r²SCAN+D3(BJ) predicts that Cu3BiSe4 [I-42m] has a formation enthalpy of -0.20 eV/atom.